First-principles data

Si₂CN₄ [No. 41], substitutional vanadium on the C site by HSE06 hybrid DFT -> distance from the V atom to its nearest neighbour, N (charge +1) 1.62 Å, displacement of the V atom from the lattice site (charge +1) 1.13 Å, distance from the V atom to its nearest neighbour, N (charge 0) 1.66 Å, displacement of the V atom from the lattice site (charge 0) 1.12 Å, distance from the V atom to its nearest neighbour, N (charge -1) 1.69 Å, displacement of the V atom from the lattice site (charge -1) 1.13 Å